| Compound | Space group | Method | Result |
|---|---|---|---|
| Sr₂CuO₅C | I4/m, tetragonal | r2SCAN shifted to the HSE06 gap | direct optical absorption onset E_onset at 1 μm⁻¹ 3.40 eV; calculated onset energy in excess of the band gap Eg 0.64 eV; direct optical absorption onset E_onset at 10 μm⁻¹ 3.43 eV; linear absorption coefficient (direct transitions, 589 nm) 0.00 per μm; ideal solar cell efficiency for a 0.5 μm thick absorber with direct absorption only 1.3 % |
| RbClF₂ | P6₃/mmc, hexagonal | r2SCAN shifted to the HSE06 gap | n∞ 1.48; ε∞ 2.18; 589 nm refractive index 1.49; long-wavelength birefringence 0.345; birefringence value (Δn) at λ = 589 nm 0.371; Abbe value 43 |